Calculated properties

When tetragonal Fe7Mn6 (space group No. 139) is calculated with r2SCAN, from the optical spectrum, the plasma frequency of the conduction electrons is 3.43 eV.